Computed values

La3 Li1 O12 Sb2 Sr1 Zn1 (space group #1) / HSE06 / computed direct band gap: 5.19 eV / computed band gap including spin-orbit coupling: 5.14 eV
Co-Ni-Sn compound Co2NiSn3 (space group #191), (0001)-oriented surface / r2SCAN / r²SCAN adsorption energy E_ads of molecularly adsorbed H2S: -0.20 eV
bixbyite In2O3 (space group #206) / r2SCAN / B0: 169 GPa [lab value: bulk modulus = 192.7 GPa (cubic bixbyite, single crystal)]
ordered Mg0.5Cd0.5S (space group #123) / r²SCAN+rVV10 / formation energy from the elements: -1.19 eV per atom
Al1 C1 N1 Si1 (space group #156) / r2SCAN / crystal density: 3.25 g/cm3 / cohesive energy (E_coh): 6.10 eV per atom
Mg-Cu-Be compound Mg13Cu15Be5 (space group #156) / r2SCAN / crystal density: 4.69 g/cm3 / decomposition energy (negative if stable): 27 meV atom⁻¹ / cohesive energy (E_coh): 3.12 eV per atom / DOS at the Fermi level: 0.30 per eV per atom
CO2-V / r2SCAN / modulus of elasticity in shear: 137 GPa / Young's modulus E: 321 GPa [lab value: CO2 (solid, Pa-3): Young's modulus = 13.12 GPa (80 K)]
Sc2V2C3 (space group C2/m) / r2SCAN / formation energy from the elements: -0.67 eV per atom
gallium vanadium oxide GaV3O8 (space group #8) / r²SCAN+U+rVV10 / B0: 157 GPa
ordered BaGe0.5Si1.5 (space group #62) / r2SCAN / modulus of elasticity in shear: 20 GPa / Young's modulus E: 51 GPa
dysprosium nickel silicide Dy3Ni6Si2 (space group #229) / r2SCAN / formation energy from the elements: -0.67 eV per atom
aluminum rhodium oxide AlRhO3 (space group #194) / r2SCAN / crystal density: 6.04 g/cm3 / decomposition energy (negative if stable): -18 meV atom⁻¹ / cohesive energy (E_coh): 5.63 eV per atom